Q: What does r²SCAN with HSE06 band edges give for Na on Ge's site in diamond-cubic Ge (Fd-3m) (remark: further charges may be stable)?
A: The zero phonon line (hole capture at charge -3) is 0.49 eV, the relaxation energy (hole capture at charge -3) is 0.16 eV, the emission peak if radiative (hole capture at charge -3) is 0.34 eV and the emission width at 300 K (hole capture at charge -3) is 0.21 eV.

Task: estimate the r2SCAN result for the (10-11) surface of Ag6MnF12 (R-3) (top layer F, then Ag, F and Ag).
Answer: work function 6.23 eV

Task: estimate the r²SCAN on a learned potential's paths result for migration of the Ge interstitial in CaPtGe2 (Immm) (path: the easiest that leads in all three directions).
Answer: migration barrier in all three directions 2.43 eV

Q: What does r²SCAN+rVV10 give for the (001) surface of ordered Ca3As1.5P0.5 (P21/c) (top layer a half layer of Ca2As2, then 2 Ca, AsP, 2 Ca and Ca2As2, from the bulk band edges)?
A: The ionization energy is 3.66 eV.